O-deficient site (V_O) with added N close to the a-HfO<sub>2</sub>/a-InGa<sub>3</sub>Zn<sub>2</sub>O<sub>8</sub> interface, 1.0 Å into the amorphous HfO2 from interface 1
functional: HSE06 hybrid DFT
remark: one site in one model; shallow levels aren't counted; the defect moves or rebonds away from this site; includes a wider rearrangement of the stack; a more oxidized form may be more stable
stable charge with the Fermi level at the VBM of amorphous InGa3Zn2O8: 5 e